Computed values

Within G0W0@HSE06, rhombohedral MnMgF$_{6}$ (R$\bar{3}$) is found to have a minimum direct quasiparticle gap within a single spin channel (G_0W_0, HSE06 starting point) of 7.53 eV, a CBM exchange splitting (G0W0, HSE06 starting point) of 0.48 eV, a G₀W₀(HSE06) fundamental gap of 7.53 eV and a valence band edge spin splitting (HSE06+G0W0) of 0.71 eV. rhombohedral PdMn$_{3}$O$_{8}$ (R$\bar{3}$m) was studied in G0W0@HSE06, where its minimum direct quasiparticle gap within a single spin channel (G_0W_0, HSE06 starting point) equals 3.53 eV, its CBM exchange splitting (G0W0, HSE06 starting point) equals 0.09 eV, its G₀W₀(HSE06) fundamental gap equals 3.44 eV and its valence band edge spin splitting (HSE06+G0W0) equals 0.34 eV. rutile-type MnF$_{2}$ was studied in G0W0@HSE06, where its minimum direct quasiparticle gap within a single spin channel (G_0W_0, HSE06 starting point) equals 7.24 eV, its CBM exchange splitting (G0W0, HSE06 starting point) equals 0.00 eV, its G₀W₀(HSE06) fundamental gap equals 7.22 eV and its valence band edge spin splitting (HSE06+G0W0) equals 0.00 eV. As measured, MnF2 (P42/mnm) has a band gap of 9.0 eV (rutile). orthorhombic CrSCl (Pmmn) was studied in G0W0@HSE06, where its minimum direct quasiparticle gap within a single spin channel (G_0W_0, HSE06 starting point) equals 2.74 eV, its CBM exchange splitting (G0W0, HSE06 starting point) equals 1.04 eV, its G₀W₀(HSE06) fundamental gap equals 2.70 eV and its valence band edge spin splitting (HSE06+G0W0) equals 0.09 eV.